Q: What does r2SCAN on HSE06 geometries give for a missing O atom next to a Hf dopant on an Y site in cubic yttrium oxide [Ia-3] (charge 0, spin 1/2, on the Y site with 6 O at a mean 2.28 Å, about C1 symmetry, nucleus: Y with 5 O at 2.27 to 2.34 Å, 3.92 Å from the atom with the most spin)?
A: The Voronoi spin population of the atom is 0.204 electrons.

Task: estimate the HSE06 result for a Mo dopant on a Ga site in β-gallium oxide [C2/m] (charge +1, spin 1, on the Ga site with 6 O at a mean 2.00 Å, about C1 symmetry, nucleus: Ga with 4 O at 1.82 to 1.87 Å, 3.4 Å from the atom with the most spin).
Answer: Voronoi spin population of the atom 0.005 electrons, site-projected net spin of s character (PAW sphere) 0.003 electrons, PAW-sphere p spin population of the atom 0.004 electrons and d-orbital spin population in the atom's PAW sphere 0.001 electrons

Q: What does PBEsol on HSE06 geometries give for a vanadium dopant on a Hf site in hafnium silicate [I4<sub>1</sub>/amd] (charge 0, spin 1/2, about D2d symmetry, nucleus: Hf with 8 O at 2.11 to 2.27 Å, 3.58 Å from the atom with the most spin, mean of 4 alike)?
A: The Voronoi spin population of the atom is 0.000 electrons.

Task: estimate the PBEsol on HSE06 geometries result for a substitutional Sb atom next to a substitutional Au atom in diamond cubic silicon (charge +1, spin 1/2, about Cs symmetry, nucleus: Si with 4 Si at 2.34 to 2.36 Å, 3.75 Å from the atom with the most spin) (remark: the ground state is unsure).
Answer: Voronoi spin population of the atom 0.026 electrons

Q: What does HSE06 give for an Y dopant on a Zr site in HZO [Pc] (polar orthorhombic phase, Hf and Zr in alternate (001) planes, charge 0, spin 1/2, about C1 symmetry, nucleus: Hf with 7 O at 2.09 to 2.24 Å, 2.11 Å from the atom with the most spin) (remark: a lower, rearranged state exists)?
A: The Voronoi spin population of the atom is -0.011 electrons, the site-projected net spin of s character (PAW sphere) is -0.001 electrons, the PAW-sphere p spin population of the atom is -0.001 electrons and the d-orbital spin population in the atom's PAW sphere is -0.011 electrons.

Task: estimate the r2SCAN on HSE06 geometries result for a W dopant on a Hf site next to a Sn dopant on a Hf site in monoclinic hafnium oxide [P2<sub>1</sub>/c] (charge +1, spin 1/2, about C1 symmetry, nucleus: Hf with 7 O at 2.03 to 2.23 Å, 3.43 Å from the atom with the most spin).
Answer: Voronoi spin population of the atom 0.007 electrons

Q: What does DD-PBE0 on HSE06 geometries give for a P dopant on a Si site next to a P dopant on a C site in 4H-silicon carbide (4H polytype, charge +1, spin 1/2, on the hexagonal site of C and the quasi-cubic site of Si, about Cs symmetry, nucleus: Si with 4 C at 1.88 to 1.89 Å, 2.77 Å from the atom with the most spin, mean of 2 alike) (remark: this charge is never the stable one)?
A: The Voronoi spin population of the atom is 0.044 electrons.

Q: What does r2SCAN on HSE06 geometries give for a H interstitial defect next to a Nb dopant on a Zr site in m-zirconia (charge +1, spin 1/2, about C1 symmetry, nucleus: Zr with 7 O at 2.05 to 2.28 Å, 3.43 Å from the atom with the most spin)?
A: The Voronoi spin population of the atom is 0.006 electrons.

Task: estimate the r2SCAN on HSE06 geometries result for a monovacancy next to a substitutional Sn atom in diamond (carbon) (charge 0, spin 1, about D3d symmetry, nucleus: C with 4 C at 1.51 to 1.55 Å, 1.51 Å from the atom with the most spin, mean of 6 alike).
Answer: Voronoi spin population of the atom -0.002 electrons

Task: estimate the DD-PBE0 on HSE06 geometries result for Ge on P's site in zinc-blende InP [F-43m] (charge 0, spin 1/2, about C1 symmetry, nucleus: Ge with 4 In at 2.57 to 2.70 Å, part of the defect and with the most spin) (remark: sensitive to the k-mesh).
Answer: Voronoi spin population of the atom 0.267 electrons

Task: estimate the DD-PBE0 on HSE06 geometries result for a missing As atom next to a C dopant on an As site in cubic gallium arsenide (charge +1, spin 1/2, about Cs symmetry, nucleus: Ga with 4 As at 2.45 to 2.47 Å, 3.99 Å from the atom with the most spin) (remark: this charge is never the stable one).
Answer: Voronoi spin population of the atom 0.015 electrons

Task: estimate the HSE06 result for a Hf dopant on an Al site next to a Cl dopant on an O site in sapphire (alumina) (charge +1, spin 1/2, about C1 symmetry, nucleus: Hf with 5 O at 2.00 to 2.22 Å and 1 Cl at 2.37 Å, part of the defect and with the most spin).
Answer: Voronoi spin population of the atom 0.630 electrons, site-projected net spin of s character (PAW sphere) 0.004 electrons, PAW-sphere p spin population of the atom 0.005 electrons and d-orbital spin population in the atom's PAW sphere 0.600 electrons

Q: What does DD-PBE0 on HSE06 geometries give for a Tc dopant on a Ga site in wurtzite gallium nitride [P6<sub>3</sub>mc] (charge +2, spin 1, about C3v symmetry, nucleus: Tc with 4 N at 1.90 to 1.92 Å, part of the defect and with the most spin)?
A: The Voronoi spin population of the atom is 1.415 electrons.

Task: estimate the HSE06 result for a Pt dopant on a Ga site in 3C-gallium phosphide (charge -2, spin 1/2, about Cs symmetry, nucleus: P with 4 Ga at 2.35 to 2.38 Å, 5.88 Å from the atom with the most spin).
Answer: Voronoi spin population of the atom 0.013 electrons, site-projected net spin of s character (PAW sphere) 0.002 electrons and PAW-sphere p spin population of the atom 0.006 electrons

Q: What does r2SCAN on HSE06 geometries give for a S dopant on a N site next to a Mg dopant on an Al site in w-aluminum nitride (charge +1, spin 1/2, about Cs symmetry, nucleus: S with 3 Al at 2.19 to 2.22 Å and 1 Mg at 2.35 Å, part of the defect, 3.16 Å from the atom with the most spin)?
A: The Voronoi spin population of the atom is 0.052 electrons.

Task: estimate the HSE06 result for a Mo dopant on a Ti site in tetragonal strontium titanate (charge 0, spin 1, about C4h symmetry, nucleus: Ti with 6 O at 1.88 to 1.99 Å, 3.9 Å from the atom with the most spin, mean of 2 alike) (remark: some of the distortion may be the host's own).
Answer: Voronoi spin population of the atom 0.062 electrons, PAW-sphere p spin population of the atom 0.001 electrons and d-orbital spin population in the atom's PAW sphere 0.062 electrons